Calculated properties

Compound & Symmetry & System & Theory & Result \\
\hline
barium pernitride & C2/c, #15 & (001)-oriented surface, top layer half a plane of N, then half a plane of N and Ba & r2SCAN & outward displacement of the outermost N atoms relative to the slab centre -0.33 angstrom \\
kesterite-type CZTSe & - & Al(Sn), at the chemical potential limit most favorable to the defect & r²SCAN with HSE06 band edges & defect formation energy E^f for a mid-gap Fermi level 0.30 eV \\